## a shorted capacitor of tetragonal (P4mm) BaTiO3 (001) between O-ended RuO2(110) electrodes, 11 cation planes thick, ending in TiO2, rutile RuO2 strained to fit the film, abrupt single-domain model, at the interface that the polarization points away from
r²SCAN+rVV10 results
remark: not checked against measurements
areal density of contacts from the film's Ti to the electrode's Ru: 12.7 per nm²
shortest length of contacts from the film's Ti to the electrode's Ru: 3.28 Å
mean length of contacts from the film's Ti to the electrode's Ru: 3.39 Å